formula	space group	case	functional	photodiode bandwidth [GHz]	quantum efficiency at 248 nm [%]	bandwidth-efficiency product [GHz]	saturation current density [A/cm²]
SiS2	Ibam	wavelength: 248, thickness: 2000, diameter: 50, bias: 3, gap: HSE06, bands: semilocal	a photodiode's simulation (drift-diffusion, with HSE06's gap and AMSET on r²SCAN's bands)	4.61	90	4.15	486.3